First-principles data

* amorphous SiO2 with 4.1 OH per nm², surface O atom (bonded to Si, and to Hf of the adsorbate; 0.2 Å below the adsorbate-free surface's top heavy atom; one of 3 alike) beside the adsorbed product of the step O-H* + (O)2Hf(NEtMe)2* → (O)3Hf(NEtMe)* + HNEtMe (earlier: Hf(NEtMe)4 binds at O-H and loses NEtMe as HNEtMe, then the grafted group loses NEtMe as HNEtMe to another O-H), coverage 0.69 per nm²: PBEsol ΔSCF on r²SCAN+rVV10 geometries (remark: its lab check passed, but had no case like this; one small patch, and a learned potential made the glass; the surface is metastable, as it has a lower form; the product may have lower forms) O 1s XPS binding energy referred to the vacuum level of the surface before adsorption and calibrated to a single measured peak 537.02 eV, E_B(O 1s) − E_B(substrate O 1s) -1.14 eV
* bare a-InGaZnO₄, surface O atom (bonded to 2 Ga, and to Al of the adsorbate; 0.4 Å below the adsorbate-free surface's top heavy atom) beside intact adsorbed AlMe2(OiPr), surface coverage 0.86 nm⁻²: r²SCAN ΔSCF on r²SCAN+rVV10 geometries (remark: its lab check passed, but had no case like this; one small patch, and a learned potential made the glass) O 1s XPS binding energy referred to the vacuum level of the surface before adsorption and calibrated to a single measured peak 537.17 eV, E_B(O 1s) − E_B(substrate O 1s) 1.14 eV, initial-state contribution to the O 1s core-level shift relative to the substrate peak 0.64 eV, final-state contribution to the O 1s core-level shift relative to the substrate peak 0.50 eV
* hydroxylated monoclinic HfO2(-111), with 2.3 terminal OH and 2.3 bridging OH per nm², surface O atom (bonded to 3 Hf, and to B of the adsorbate; 1.0 Å below the adsorbate-free surface's top heavy atom) beside intact adsorbed BF3, coverage 0.76 per nm²: PBEsol ΔSCF on r²SCAN+rVV10 geometries (remark: its lab check passed, but had no case like this) O 1s XPS binding energy referred to the vacuum level of the surface before adsorption and calibrated to a single measured peak 536.75 eV, E_B(O 1s) − E_B(substrate O 1s) 1.40 eV
* pristine p(2×2)-reconstructed Si(100) with buckled dimers, O atom (in CO; bonded to C) of reacted W(CO)6 (split into C5O5W (on Si) and CO (on Si)), surface coverage 0.85 nm⁻²: HSE06 ΔSCF on r²SCAN+rVV10 geometries (remark: its lab check passed, but had no case like this; other products may be lower; less sure, as electrons probably drifted into a level that the hole pulls down) O 1s XPS binding energy referred to the vacuum level of the surface before adsorption and calibrated to a single measured peak 538.72 eV